Simulation summary

crystal & case & functional & A$_{iso}$(¹³C) [MHz] & ¹³C anisotropic hyperfine parameter b (A∥ = a + 2b) [MHz] & site spin magnetisation (Voronoi-cell integration) [electrons] \\
\hline
4H-SiC & interstitial N adjacent to interstitial O ($\mathrm{N_{i}}$–$\mathrm{O_{i}}$), 4H polytype, charge +2, spin 1/2, about Cs symmetry, nucleus: C with 4 Si at 1.77 to 1.91 Å, 2.78 Å from the atom with the most spin, mean of 2 alike & PBEsol on HSE06 geometries & 18.2 & 2.63 & 0.026 \\